Calculated properties

Task: estimate the HSE result for MoGeAs in C2/m.
Answer: formation energy from the elements -0.2 eV/atom

Q: What does r2SCAN+rVV10 give for Er$_{4}$HfAs$_{2}$Se$_{2}$S in Immm?
A: The formation energy from the elements is -1.8 eV/atom.

Task: estimate the r²SCAN result for PbZrO3 in Pbam.
Answer: formation energy from the elements -2.7 eV/atom

Q: What does r²SCAN give for MgZnNBr in Pna2$_{1}$?
A: The formation energy from the elements is -0.9 eV/atom.

Q: What does r²SCAN give for LuRh$_{2}$In in Fm$\bar{3}$m?
A: The formation energy from the elements is -0.9 eV/atom.

Task: estimate the r2SCAN+rVV10 result for Ga2TeSe in R3m.
Answer: formation energy from the elements -0.5 eV/atom

Q: What does r2SCAN+rVV10 give for CsScO2 in Pbca?
A: The formation energy from the elements is -3.0 eV/atom.

Task: estimate the r²SCAN result for Al2Ti2SnGeSiO13 in P3.
Answer: formation energy from the elements -2.8 eV/atom

Q: What does r²SCAN give for WRh$_{2}$ in Immm?
A: The formation energy from the elements is -0.2 eV/atom.

Task: estimate the r²SCAN result for VB in I41/amd.
Answer: formation energy from the elements -0.9 eV/atom
Experiment gives VB (Cmcm) a formation enthalpy of -138.49 kJ/mol (298 K).

Q: What does r2SCAN+rVV10 give for VMoTe$_{2}$Cl$_{6}$O$_{3}$F$_{7}$ in Pm?
A: The formation energy from the elements is -1.9 eV/atom.

Task: estimate the r²SCAN result for Mg$_{4}$B$_{2}$O$_{3}$ in P$\bar{3}$m1.
Answer: formation energy from the elements -2.0 eV/atom

Q: What does r2SCAN+rVV10 give for MgSc$_{6}$S$_{8}$ in Fm$\bar{3}$m?
A: The formation energy from the elements is -2.1 eV/atom.

Task: estimate the r2SCAN+rVV10 result for Ba2HfTaO6 in Fm-3m.
Answer: formation energy from the elements -3.5 eV/atom

Task: estimate the r²SCAN result for TlPdF$_{5}$ in P2$_{1}$2$_{1}$2$_{1}$.
Answer: formation energy from the elements -1.7 eV/atom

Q: What does r²SCAN give for CrSi$_{12}$As$_{6}$ in R$\bar{3}$?
A: The formation energy from the elements is 0.2 eV/atom.

Task: estimate the r²SCAN result for orthorhombic antiperovskite Ca$_{3}$SiO in Pnma.
Answer: formation energy from the elements -1.6 eV/atom

Q: What does r²SCAN give for Bi2W2O9 in Pbcn?
A: The formation energy from the elements is -2.0 eV/atom.

Task: estimate the r2SCAN+rVV10 result for RbRu(CN)$_{3}$ in Fm$\bar{3}$m.
Answer: formation energy from the elements -0.2 eV/atom

Task: estimate the HSE result for Ga$_{2}$GeS in I$\bar{4}$2d.
Answer: formation energy from the elements -0.4 eV/atom

Task: estimate the r²SCAN result for Mg2ZrAlB8 in Pm.
Answer: formation energy from the elements -0.4 eV/atom

Q: What does GGA-PBEsol give for HfTaW$_{2}$C in P4/mmm?
A: The formation energy from the elements is -0.3 eV/atom.

Task: estimate the r2SCAN+U result for K7Ba5Cu7O12 in P-1.
Answer: formation energy from the elements -1.7 eV/atom

Task: estimate the r2SCAN+rVV10 result for ordered CuInTe$_{0.5}$S$_{1.5}$ in C2.
Answer: formation energy from the elements -0.5 eV/atom

Task: estimate the r²SCAN result for Al$_{4}$Si in R$\bar{3}$m.
Answer: formation energy from the elements 0.1 eV/atom

Q: What does r²SCAN give for BaTa2O6 in Fm-3m?
A: The formation energy from the elements is -3.2 eV/atom.

Q: What does HSE give for alpha-tellurium dioxide in P4$_{1}$2$_{1}$2?
A: The formation energy from the elements is -0.9 eV/atom.
Experiment gives it a formation enthalpy of -77.69 kcal/mol, or -1.123 eV/atom (298 K).

Q: What does r2SCAN+rVV10 give for TaRhGe in F$\bar{4}$3m?
A: The formation energy from the elements is -0.6 eV/atom.

Q: What does r²SCAN give for MgMnSi in Pnma?
A: The formation energy from the elements is -0.2 eV/atom.

Task: estimate the HSE result for three-layer Aurivillius La$_{2}$Bi$_{2}$Ti$_{3}$O$_{12}$.
Answer: formation energy from the elements -2.8 eV/atom

Q: What does HSE give for ZrSnTe3 in C2/m?
A: The formation energy from the elements is -0.7 eV/atom.

Task: estimate the HSE06+D3 result for CeOCl$_{2}$ in P6$_{3}$/mmc.
Answer: formation energy from the elements -2.7 eV/atom